Calculated properties

CaMg2PBi in P3m1, trigonal by WC -> hole conductivity effective mass (directional harmonic mean) 0.205 mₑ
Ga2InYO6 in R3, rhombohedral by DFT (LDA) (remark: doubtful) -> hole conductivity effective mass (directional harmonic mean) 3.008 mₑ
PbZrCO in P3m1 by DFT (LDA) (remark: doubtful: the gap is so narrow that the bands may be inverted) -> hole conductivity effective mass (directional harmonic mean) 1.879 mₑ
SnTiSr2O6 in I4/m, tetragonal, +2.4% (001) biaxial strain, out-of-plane dimension fixed by optB88-vdW (remark: doubtful) -> hole conductivity effective mass (directional harmonic mean) 1.765 mₑ
ZnMg2O3 in P-6m2, hexagonal, under biaxial strain of +0.5% in the (0001) plane by DFT (LDA) -> hole conductivity effective mass (directional harmonic mean) 1.642 mₑ
In4P3As in Cm, monoclinic by DFT-PBEsol (remark: doubtful: the gap is so narrow that the bands may be inverted) -> hole conductivity effective mass (directional harmonic mean) 0.067 mₑ
zincblende zinc monosulfide in F-43m, cubic, under biaxial strain of +1.6% in the (001) plane by DFT (LDA) -> hole conductivity effective mass (directional harmonic mean) 0.342 mₑ, strain energy 2.770 meV per atom; vs experiment: unstrained ZnS (zincblende, F-43m): hole mass = 0.59 m_e (300 K)
Ga3Sc2YN6 in Cm, monoclinic by DFT-PBE -> hole conductivity effective mass (directional harmonic mean) 0.695 mₑ
Li2N2S3O3 in C2, monoclinic by DFT-r2SCAN (remark: doubtful) -> hole conductivity effective mass (directional harmonic mean) 1.862 mₑ
MoW3S8 in Pmm2, orthorhombic by DFT (LDA) -> hole conductivity effective mass (directional harmonic mean) 0.664 mₑ
BaPbZrHfO6 in P4mm, at 5 GPa by DFT-r2SCAN (remark: doubtful) -> hole conductivity effective mass (directional harmonic mean) 1.690 mₑ
half-Heusler FeTaSb in F-43m, cubic by DFT-r2SCAN -> hole conductivity effective mass (directional harmonic mean) 0.924 mₑ, Hill-averaged shear modulus GH 98.11 GPa, modulus of elasticity (Hill average) 251.1 GPa, elastic stiffness coefficient c11 358.7 GPa, elastic stiffness coefficient c12 105.4 GPa
Mo2SSe3, 2D slab, biaxial in-plane strain ε = +0.8% by DFT-r2SCAN (remark: doubtful) -> hole conductivity effective mass (directional harmonic mean) 3.099 mₑ
vacancy-ordered double perovskite rubidium hexabromostannate(IV), under biaxial strain of +0.5% in the (110) plane by DFT-PBE (remark: doubtful) -> hole conductivity effective mass (directional harmonic mean) 1.345 mₑ
Al2Ga3InP6 in P3m1, trigonal by AM05 -> hole conductivity effective mass (directional harmonic mean) 0.344 mₑ
ilmenite-type zinc metatitanate by DFT (LDA) -> hole conductivity effective mass (directional harmonic mean) 1.404 mₑ